Calculations on the tetragonal (P42/nmc) phase of Hf0.5Zr0.5O2 doped with Y on 12.5% of cation sites, with 3.12% of the O sites vacant for charge compensation (stress-free, Hf14Zr14Y4O62 SQS supercell, one configuration) with r²SCAN (remark: not checked against measurements; the tetragonal cell is distorted, and is tetragonal only on average) yield a direction-averaged optical permittivity of 4.76.

With GGA-PBEsol, we obtain for tetragonal (P42/nmc) ZrO2 with Gd on 12.5% of the cation sites, Ce on 6.25% of the cation sites and compensating vacancies on 3.12% of the O sites (stress-free, one quasi-random Zr26Gd4Ce2O62 cell) (remark: not checked against measurements; the tetragonal cell is distorted, and is tetragonal only on average) a direction-averaged optical permittivity of 5.56.

With GGA-PBEsol, we obtain for monoclinic (P21/c) ZrO2 with Ti on 3.12% of the cation sites (stress-free, one quasi-random Zr31TiO64 cell) (remark: not checked against measurements) a direction-averaged optical permittivity of 5.37.

Calculations on polar orthorhombic (Pca21) HfO2 with Al on 6.25% of the cation sites, Ce on 3.12% of the cation sites and compensating vacancies on 1.56% of the O sites (stress-free, one quasi-random Hf29Al2CeO63 cell) with GGA-PBEsol (remark: not checked against measurements) yield a direction-averaged optical permittivity of 5.15.

With DFT-LDA, we obtain for polar orthorhombic (Pca21) Hf0.5Zr0.5O2 with Lu on 6.25% of the cation sites and compensating vacancies on 1.56% of the O sites (stress-free, Hf15Zr15Lu2O63 SQS supercell, one configuration) (remark: not checked against measurements) a direction-averaged optical permittivity of 5.25.

With r2SCAN+rVV10, we obtain for Lu/Nb co-doped tetragonal ZrO2 (P42/nmc) with 12.5% Lu and 12.5% Nb on the cation sites (stress-free, Zr24Lu4Nb4O64 SQS supercell, one configuration) (remark: not checked against measurements) a direction-averaged optical permittivity of 5.10.

With r2SCAN+rVV10, we obtain for polar orthorhombic (Pca21) ZrO2 with La on 12.5% of the cation sites, Ge on 6.25% of the cation sites and compensating vacancies on 3.12% of the O sites (stress-free, one quasi-random Zr26La4Ge2O62 cell) (remark: not checked against measurements; the polar phase is strongly distorted; a more distorted form of the stress-free polar phase is lower) a direction-averaged optical permittivity of 4.85.

Calculations on tetragonal (P42/nmc) Hf0.5Zr0.5O2 with C on 6.25% of the cation sites (stress-free, one quasi-random Hf15Zr15C2O64 cell) with GGA-PBEsol (remark: not checked against measurements; the tetragonal cell is distorted, and is tetragonal only on average) yield a direction-averaged optical permittivity of 5.16.

With r2SCAN+rVV10, we obtain for polar o-Hf0.5Zr0.5O2 co-doped on the cation sublattice with Al (6.25%) and W (3.12%) (stress-free, Zr15Hf14Al2WO64 SQS supercell, one configuration) (remark: not checked against measurements) a direction-averaged optical permittivity of 4.89.

Calculations on 6.25 cat.% Ge-doped tetragonal ZrO2 (P42/nmc) with 3.12% uncompensated O vacancies per O site (stress-free, Zr30Ge2O62 SQS supercell, one configuration) with r2SCAN+rVV10 (remark: not checked against measurements) yield a direction-averaged optical permittivity of 5.20.

Calculations on t-Hf0.5Zr0.5O2 (space group P42/nmc) with 6.25% Y on cation sites, 1.56% compensating V_O and 1.56% uncompensated V_O, each per O site (stress-free, Hf15Zr15Y2O62 SQS supercell, one configuration) with HSE (remark: not checked against measurements) yield a direction-averaged optical permittivity of 4.69.

Calculations on monoclinic (P21/c) ZrO2 with Al on 3.12% of the cation sites and Ta on 3.12% of the cation sites (stress-free, one quasi-random Zr30AlTaO64 cell) with r2SCAN+rVV10 (remark: not checked against measurements) yield a direction-averaged optical permittivity of 4.87.